r2SCAN+rVV10 run on (101) chalcopyrite ZnSnAs2 surface [I-42d, No. 122] finished: surface energy per unit area = 0.80 J m⁻²
r2SCAN meta-GGA run on (101) tetragonal YOF surface finished: surface energy per unit area = 0.82 J m⁻²